First-principles data

1. Al5N4P [I-4m2], neutral Al vacancy (site 3 of 3), 50-atom cell, from the pure elements: PET-OMat-S (machine-learned potential) energy of formation 5.17 eV